Calculated properties

PET-OMat-S (machine-learned potential) gives Cd substituting for Ag (site 2 of 2) in AuAg2GeSe4 (I-4) (1 in 8) a substitution energy E$_{sub}$ of -1.00 eV. HSE06 gives a (010)-oriented surface of monoclinic As3 Ga1 In3 N1 (Cm) (10.1 Å film) a calculated electronic band gap of 0.96 eV.